At the r2SCAN level, ordered SnS0.5Se0.5 [I41/amd] shows a ΔHf of -0.40 eV/atom.

At the PBEsol level, CaMg2Ag4 [I4/mmm] (remark: doubtful) shows a density of states N(E) averaged over approximately EF ± 0.2 eV of 0.344 states/eV per atom.

At the PET-OMAD-S (machine-learned potential) level, BaCdGa [P63/mmc] shows a VRH shear modulus G of 12.63 GPa, a Young's modulus (Voigt–Reuss–Hill average) of 32.93 GPa, an elastic constant C11 of 66.51 GPa, an elastic constant C12 of 22.13 GPa, an elastic constant C13 of 26.98 GPa and an elastic constant C33 of 22.86 GPa.

At the HSE06 level, Al4Sb3As [R-3m] (at 4.5 GPa) shows a volume per atom of 20.7 A^3/atom.

At the LDA level, ordered Mg0.5Cd0.5Se [Cm] shows a volume per atom of 26.7 A^3/atom.

At the r2SCAN+SOC level, TeO2 [C2] (+3% biaxial (100) strain at constant perpendicular cell length) shows a strain energy Es of 6.890 meV per atom and an average in-plane stress (tensile positive) of 2.125 GPa.

According to PBEsol, InGaBP3 [P3m1] (+1% isotropic strain within the (0001) plane) has a strain energy Es of 1.779 meV per atom and an average in-plane stress (tensile positive) of 1.663 GPa.

At the HISS level, TlScF6 [R-3] (external pressure of 5 GPa) shows a volume per atom of 13.4 A^3/atom.

According to HISS+SOC, RuAu3 [Pm-3m] has a volume per atom of 16.6 A^3/atom.

At the HSE06 level, Ta2ZrCN2 [P3m1] (remark: without LO-TO splitting) shows a highest phonon wavenumber at q = 0 (without LO–TO splitting) of 644 cm-1.

According to LDA, Ca2MgO3 [Immm] has a volume per atom of 11.8 A^3/atom.

At the PET-OMat-S (machine-learned potential) level, BeZn2 [I4/mmm] shows a bulk modulus B of 84 GPa.

At the LDA level, Al2CO [R-3m] shows a volume per atom of 9.7 A^3/atom.

According to PBEsol, YLaInSn [F-43m] (in the unit cell of CaLaInSn) has a density of states N(E) averaged over approximately EF ± 0.2 eV of 0.867 states/eV per atom, an avg. Fermi velocity vF of 3.993 10⁵ m/s, a polarization-averaged intraband plasma energy of 4.308 eV and a product of resistivity and electron mean free path, averaged over directions of 16.10 10⁻¹⁶ Ω m².

According to HISS, ordered Na1.75Li0.25O [Imm2] has a calculated energy gap of 3.37 eV.

At the PBEsol+DMFT level, 3R-MoSe2 (-1.2% isotropic strain within the (0001) plane) shows a maximum dynamically screened moment of a d shell in the paramagnetic state of 0.060 μB and a largest equal-time local magnetic moment of any d shell of 1.752 μB.